Calculated properties

Compound; System; Method; Zr-N distance (center to ligand) [Å]; Zr-O distance [Å]; N-Zr-N angle [degrees]; Smallest N-Zr-O angle [degrees]; Largest N-Zr-O angle [degrees]
gaseous Zr(NMe2)3(OSiH3); name: tris(dimethylamido)(siloxo)zirconium; ωB97X-D3(BJ); 2.031; 1.991; 108; 110; 111